Calculated properties

HSE06 predicts that a C atom (bonded to 4 Si at 1.86 to 1.90 Å; 0.7 Å into the 4H-SiC from the interface at the C face (000-1) of 4H-SiC) in a stack of SiO2 on the polar faces of 4H-SiC (model 3) (remark: one small model of the interface) has an IAO partial charge on C in the ground state of -1.10 e.